Formula; Symmetry; System; Theory; Remark; Result
In3Se2S; P3m1, no. 156; v_In^0 defect (site 1 of 6), simulation box of 36 atoms; LDA; doubtful: the moment doesn't fit the electron count, so bands are partly filled on this k-mesh; "M_tot per cell 0.510 Bohr magnetons; largest atomic spin magnetic moment 0.048 Bohr magnetons"
In3AlGa2As3Sb3; P31m, no. 157; -; LDA; doubtful: it includes the strain energy of another functional's geometry; heat of formation -0.2 eV atom⁻¹
Mg2Zn3S4Se; Cm, no. 8; -; HSE06; -; "a 20.51 Å; unit-cell parameter b 3.941 Å; c 5.571 Å; mass density 3.464 g/cc; mean nearest-neighbour distance 2.382 Å; lattice angle β of the conventional cell 105.8 °"
TiRuO3; R-3, no. 148; Ti_Ru^0 defect, 40-atom cell, chemical potentials of the pure elements; r²SCAN; -; energy of formation -5.4 eV
FeSnPb2O6; R3, no. 146; -; rVV10; doubtful; mean atomic volume 15 Å^3/atom
beta-PtO2; Pnnm; (110) surface, 9.5 Å film; BLYP; doubtful: it includes the strain energy of another functional's geometry; surface formation energy 1.0 J/m^2
Ba2Pd6SnP; R-3m, no. 166; Sn_Pd^0 defect, simulation box of 30 atoms; PBEsol; doubtful: the average over energy may be far from the value at the Fermi level itself, and can even change the other way; electronic density of states near the Fermi level (within about 0.4 eV) 0.425 states/eV per atom
(010) MgHgZnTe3 surface; Cm, no. 8; slab thickness = 6.7 Å; r²SCAN+D4; -; surface formation energy 0.4 J/m^2